Calculated properties

[r²SCAN] ordered Ta₀.₅Nb₀.₅Mo₇ (Cmmm, no. 65): density of states within about 0.4 eV of the Fermi level = 0.530 states/eV per atom